Simulation summary

Calculations on the reaction of F⁻ in water that breaks the Si-O bond of Si(OH)3-OSi(CH3)3 (cluster model of a silylated oxide or low-k film) (3 further explicit waters, etchant at 1 mol/L, associative path) with r2SCAN-D4/SMD//B3LYP-D4 (remark: this method missed its lab check) yield a Gibbs energy of the reactant complex relative to the separated reactants (25 °C) of 2.6 kJ/mol, a Gibbs energy of the first transition state relative to the separated reactants (Si-F forms, 25 °C) of 47.9 kJ/mol, a Gibbs energy of the intermediate relative to the separated reactants (adduct, 25 °C) of 33.6 kJ/mol, a Gibbs energy of the second transition state relative to the separated reactants (Si-O breaks, 25 °C) of 63.7 kJ/mol and a Gibbs energy of the product complex relative to the separated reactants (25 °C) of 27.6 kJ/mol.
Calculations on a pair made of a Mg atom occupying a Si lattice site and an interstitial H atom in β-trisilicon tetranitride (net spin 1 μB at charge 0 and 0 μB at charge -1, in a metastable form at charge 0) with DD-r2SCAN yield a transition level above valence band (0/-1) of 1.06 eV and a transition level below conduction band (0/-1) of 5.89 eV.
Calculations on a bilayer of WSSe (Se-W-S from the bottom) on WSSe (S-W-Se from the bottom) in AbA BcB stacking (under a vertical pressure of 1 GPa, sites lettered from the bottom, anions in capitals) with rev-vdW-DF2 (remark: not checked against measurements) yield an electrostatic potential step (vacuum above minus below) of -51.4 mV, an interlayer shear mode of rigid layers of 18.1 cm-1, an interlayer breathing mode of rigid layers of 32.0 cm-1, a splitting of the top two valence bands at K of 67 meV and a mean electrostatic potential at the upper layer's atoms minus the lower's of -48.7 mV.
With r2SCAN, we obtain for a Si atom occupying an Al lattice site in wurtzite aluminium nitride (No. 186) (charge -1, Cs symmetry, atom: the defect's Si, with 3 N and 2 Al as neighbours) an on-site force constant (stiffest axis, with all other atoms held) of 29.5 eV/Å², an on-site force constant (middle axis, with all other atoms held) of 27.4 eV/Å² and an on-site force constant (softest axis, with all other atoms held) of 14.5 eV/Å².
With r2SCAN+rVV10, we obtain for the band of the scissor of NH2 bonded to Si (one mode per cell) at the reacting site after the step NH3(g) → NH2* + H* (at the two atoms of one dimer (bare Si and bare Si)) on clean Si(001)-2×1 (2.4 nm² cell) (remark: not checked against measurements; the product may have lower forms) an infrared intensity (per cell, field normal to the surface) of 43 km/mol.
With r2SCAN+rVV10, we obtain for a cluster of 2 Mg atoms on the clean rutile TiO2(110) surface (lowest flat-lying form) (remark: depends on the slab's thickness) a shortest Mg-Mg distance within the cluster of 3.54 Å, a shortest distance to a surface O atom of 2.06 Å, a net Bader charge on the cluster of 2.22 e, a net Hirshfeld spin moment on the cluster of 0.0 μB and an adhesion energy against the free cluster frozen in this shape (positive if bound) of 4.95 eV.
Calculations on an O atom (bonded to 2 Ti at 1.92 to 2.11 Å and 1 Hf at 2.07 Å; 2.9 Å from the defect's centre; 1.8 Å into the monoclinic HfO2(010) from the electrode's outer plane) at N on O's site (1.5 Å into the monoclinic HfO2(010) from the electrode's outer plane) in a stack of monoclinic HfO2(010) between TiN(001) electrodes with 7.5 more O per nm² with PBEsol ΔSCF on r2SCAN geometries (remark: atoms' shifts narrowly missed their lab check; one small model of the interface; includes a wider rearrangement of the stack; the oxide's binding energies are probably too high) yield a core-level O 1s binding energy (from the Fermi level, calibrated to one measured line) of 529.59 eV.
Calculations on a pair made of a C atom occupying an O lattice site and a Ti atom occupying a Hf lattice site in m-hafnium(IV) oxide (charge -1, spin 1/2, on the O site with 4 Hf at a mean 2.20 Å, about C1 symmetry, nucleus: Ti with 6 O at 1.93 to 2.36 Å and 1 C at 1.98 Å, part of the defect, 1.98 Å from the atom with the most spin) with DD-PBE0 on HSE06 geometries (remark: not checked against measurements; this charge is never the stable one) yield a quadrupole coupling eQVzz/h of ⁴⁷Ti of -55.2 MHz.
Calculations on a Hf atom occupying a Ti lattice site in titanium monosilicide (No. 62) (rich limits set by the pure elements or spontaneous vacancies, ignoring other compounds) with RPBE on r2SCAN geometries (remark: not checked against measurements) yield a solution energy (Ti-rich, Hf from bulk Hf) of 0.09 eV and a solution energy (Si-rich, Hf from bulk Hf) of -1.39 eV.
Calculations on the reaction H2 → H* + H* (dissociative adsorption) on bare GaAs(110) (1.35 nm² cell) with rev-vdW-DF2//r2SCAN+rVV10 (remark: r2SCAN+rVV10 missed its lab check on barriers) yield an activation barrier (from the adsorbed state) of 1.33 eV, a transition-state energy (relative to the separated reactants) of 1.28 eV, a reverse barrier of 0.79 eV and an overall barrier (largest rise from any state to a later one) of 1.33 eV.
Calculations on cyclic CH(SiH3)CHCHCHCH adsorbed on the Si-terminated HfSi(210) surface (lattice parameters b < c < a) with rev-vdW-DF2 yield a shortest bond from adsorbate Si to surface Hf of 2.76 Å, a shortest bond from adsorbate Si to surface Si of 2.82 Å, a shortest bond from adsorbate H to surface Hf of 1.96 Å, a shortest bond from adsorbate C to surface Hf of 2.64 Å, a longest Si-H bond length within the adsorbate of 1.66 Å and a Si-C bond length within the adsorbate of 1.98 Å.
With HSE06, we obtain for Zn_Si close to the interface of the a-SiO2/a-InGaZnO4 heterostructure, model no. 2 (5.7 Å into the amorphous SiO2 from interface 2, at a site bonded to 4 O) (remark: one site in one model; this method missed its lab check) a vertical level above valence band of amorphous InGaZnO4 (charge -1 to -2) of 3.28 eV, a relaxation energy after the vertical transition (charge -1 to -2) of 1.26 eV, a vertical level above valence band of amorphous InGaZnO4 (charge -2 to -1) of 1.17 eV, a relaxation energy after the vertical transition (charge -2 to -1) of 0.85 eV and a mass-weighted displacement ΔQ between the charge states (-1/-2) of 5.2 amu^½ Å.
With HSE06 on r2SCAN geometries, we obtain for a Zn atom (bonded to 3 O; to 4 O without the defect; 2.65 Å from the defect) at an O vacancy holding one H (charge +1; as H on metal; the missing O was bonded to 2 In and 2 Zn; nearest metals Zn at 1.8 Å, In at 2.0 Å, In at 2.5 Å, Zn at 2.7 Å and In at 3.5 Å) in amorphous phase of In-Ga-Zn-O with 2:1:3 cation stoichiometry (remark: such values missed their lab check; a learned potential made the glass) a quadrupole coupling C_Q of ⁶⁷Zn of 52.2 MHz.
Calculations on one H2 molecule in SiN:H (Si-rich, amorphous, H content 13 at.%, model Si52N56H16) with rev-vdW-DF2 on r2SCAN+rVV10 geometries (remark: not checked against measurements; the glass is a bond-switching model; in some cells what the saddle joins is unconfirmed, or a lower path may be missing, or the top is approximate, as no saddle converged) yield a barrier to permeation (highest point of the easiest path through the glass, relative to the free gas, median over 5 cells) of 1.56 eV and a barrier to diffusion (highest point of the easiest path through the glass, relative to the lowest site, median over 5 cells) of 1.53 eV.
With ωB97M-V/SMD//B3LYP-D4 with 12 explicit outer waters, we obtain for [TiCl2(OH)(H2O)3](aq) (octahedral, doublet) a total intrinsic atomic orbital charge on the outer waters of 0.23 e.
Calculations on the band of the symmetric C-H stretch of CH2 bonded to C and N (one mode per cell) at the reacting site after the step (O)2Hf(NEtMe)2* + H2O → (O)2Hf(NEtMe)(OH)* + HNEtMe (earlier: Hf(NEtMe)4 binds at O-H and loses NEtMe as HNEtMe, then the grafted group loses NEtMe as HNEtMe to another O-H) on a-SiO2 (4.1 OH/nm²) (1.5 nm² cell) with PBEsol (remark: not checked against measurements; one small patch, and a learned potential made the glass; the product may have lower forms; rough, from few k-points) yield an infrared intensity (per cell, summed over both in-plane directions) of 67 km/mol.
Calculations on anatase TiO2 co-doped with 1 P on Ti and 1 N on O sites per 16 formula units (lowest arrangement found, stress-free) with HSE06 on r2SCAN+rVV10 geometries (remark: the same calculation in r2SCAN+rVV10 missed its lab check; the rutile cell is partly reconstructed; the rutile cell can't hold a distortion that may lower it; these methods wrongly put other TiO2 phases below rutile) yield an energy relative to the rutile phase of -89.8 meV per formula unit.
With HSE06 on r2SCAN geometries, we obtain for an O atom (bonded to 1 In and 2 Ga; 2.64 Å from the defect) at interstitial H (charge -1; as H on metal; nearest metals In at 1.7 Å, Ga at 2.3 Å, Ga at 2.7 Å, Ga at 2.9 Å and Ga at 3.0 Å) in a-InGaO (In:Ga = 1:5) (remark: such values missed their lab check; a learned potential made the glass; usually not the lowest form at this charge; includes a lasting rearrangement of the glass) a quadrupole coupling C_Q of ¹⁷O of 6.21 MHz.
With r2SCAN, we obtain for interstitial F (F_i) diffusion in osmium (No. 194) (at the highest saddle for diffusion along [001], F next to 6 Os) a vibrational energy ħω of F in the fixed host (lower of two modes across the path) of 43 meV and a vibrational energy ħω of F in the fixed host (higher of two modes across the path) of 43 meV.
Calculations on the decomposition of adsorbed Ta(CH3)(NH)Cl to adsorbed Ta(CH3)(NH) and adsorbed Cl on the nitrogen-terminated (10-11) face of ε-TaN with harmonic transition-state theory on rev-vdW-DF2 (remark: this method missed its lab check on barriers; an earlier saddle may be higher) yield a log10 of the forward rate constant in s⁻¹ (200 °C) of 4.0, a log10 of the forward rate constant in s⁻¹ (300 °C) of 5.7, a log10 of the forward rate constant in s⁻¹ (400 °C) of 6.8 and a log10 of the backward rate constant in s⁻¹ (300 °C, per site at unit coverages) of 7.2.
With r2SCAN+rVV10, we obtain for the band of the symmetric Ru-Si stretch of SiH bonded to three Ru (one mode per cell) at the reacting site before the step SiH2* → SiH* + H* (earlier: SiH4 dissociates at its bond to H, then the fragment gives H to the face) on uncovered (0001) face of ruthenium (1.0 nm² cell) (remark: such values missed their lab check in r2SCAN+rVV10; one H had left the Si atom beforehand, which the equation doesn't show) a harmonic wavenumber of 429 cm-1 and a harmonic wavenumber with D in place of H of 422 cm-1.
Calculations on TaCl5 adsorbed on fluorinated monoclinic ZrO2(-111), with 18.0 F per nm² (coverage 0.75 per nm², intact) with r2SCAN+rVV10 (remark: not checked against measurements; the surface is metastable, as it has a lower form; a bond of the surface opens) yield an adsorption energy (negative if bound) of -1.01 eV.
Calculations on an interstitial B atom in tungsten mononitride (No. 221) (most stable site, B next to 6 W) with r2SCAN yield a vibrational energy ħω of B in the fixed host (lowest of three modes) of 95 meV, a vibrational energy ħω of B in the fixed host (middle of three modes) of 95 meV and a vibrational energy ħω of B in the fixed host (highest of three modes) of 95 meV.
Calculations on the TS3 structure for aqueous OH⁻ cleavage of the Si-Si bond of the silicon cluster model Si(OH)3-Si(SiH3)3 (3 further explicit waters, etchant at 1 mol/L, associative path; at this point: H transfer) with B3LYP-D4/C-PCM yield a Si-Si distance (bond to the leaving group) of 4.039 Å and a magnitude of the imaginary frequency of 1604 cm-1.